Calculated properties

Mg-Sc-Ag compound MgSc4Ag, (101)-oriented film, thickness ≈ 13 Å, Zr substituted for the outermost Sc | vdW-DF-C09 | calculated electronic band gap: 0.0 eV
rhombohedral Pt-Sn compound Pt2Sn3 (space group No. 167), (11-20) slab, 10.2-Å-thick slab | HISS | calculated electronic band gap: 0.0 eV
tetragonal Ti-Nb compound TiNb (space group No. 139), (110) slab, 11.4-Å-thick slab | hybrid DFT (HSE06) | calculated electronic band gap: 0.0 eV
Ag2In2GeO6 (space group C2/m) | TASK | calculated electronic band gap: 1.7 eV
orthorhombic GeS2 (space group No. 43), (010) slab, 20.7-Å-thick slab | hybrid DFT (HSE06) | calculated electronic band gap: 2.7 eV [measured: bulk GeS2 (amorphous): optical gap 3.15 eV]
VMo4 (space group C2/m), (001) surface, 10.7 Å film | hybrid DFT (HSE06) | calculated electronic band gap: 0.0 eV
Ge3N4, (0001)-oriented film, thickness t ≈ 8 Å | DFT-LDA | calculated electronic band gap: 0.7 eV
tetragonal TiCs2Br5I (space group No. 107), (100) slab, 3.8-Å-thick slab | DFT-LDA | calculated electronic band gap: 1.3 eV